First-principles data

Task: estimate the r2SCAN molecular dynamics result for the recoil ejection of MoN from the surface of (110) surface of molybdenum, initially bare, with 3.6 nitrogen atoms added per square nanometer (recoil of 10.93 eV along the outward normal given to the entire MoN group with the ligands it shares with neighbours, 10 Mo–Mo and 2 N–Mo bonds to the surface, Mo 1.08 Å beneath the top atom, cell area 0.84 nm², 0 K, one trajectory, leaving fragment counted as the kicked atoms and ligands that stayed on, excluding any that detached).
Answer: fragment rise at 13.41 fs 0.57 Å, fragment rise at 26.56 fs 1.06 Å, fragment rise at 40.89 fs 1.52 Å, fragment rise at 59.49 fs 2.03 Å, fragment rise at 78.94 fs 2.53 Å and fragment rise at 101.29 fs 3.03 Å